PBEsol predicts that O6PbSrTi2 [Fm-3m] has a V/N of 11.9 A^3/atom.
PBEsol gives CdSnSb2 [P3m1] a V/N of 34.4 A^3/atom.
r2SCAN predicts that Pd3Rb2Se4 [Fddd] has a V/N of 27.4 A^3/atom.
PBE predicts that A15 triniobium aluminide has a V/N of 17.5 A^3/atom.
PET-MAD-S 1.6+D3(BJ) (machine-learned potential) predicts that In3P2Sb [Imm2] has a V/N of 28.0 A^3/atom.
r2SCAN gives Cd4MgSTe4 [Cm] a V/N of 32.7 A^3/atom.
PBEsol predicts that AsIn4Sb3 [P-43m] has a V/N of 32.7 A^3/atom.
PBE gives N4O2Si2TiZr [P1] a V/N of 14.7 A^3/atom.